Computed values

BaZrSe3 [P63/mmc] by DFT (PBEsol) → density 5.695 g/cm³, mean distance to the nearest neighbour 2.841 Å, lattice constant a 7.062 Å, lattice constant c 6.285 Å, mean distance from the Se site to its 2 nearest neighbours 2.668 Å
orthorhombic CuPd₃ [Cmmm], biaxially strained by -0.8% in the (001) plane by DFT (PBEsol) → volume 13.8 Å³ per atom
monoclinic ordered Cd₀.₇₅Zn₀.₂₅Te [Cm], (001)-plane biaxial strain: +3%, cell clamped out of plane by GLLB-SC → electron effective mass 0.08 electron masses
rhombohedral NbTaLi₂O₆ [R3], ordered, space group R3, 23% unlike pairs by DFT (PBEsol) → formation energy -2.57 eV per atom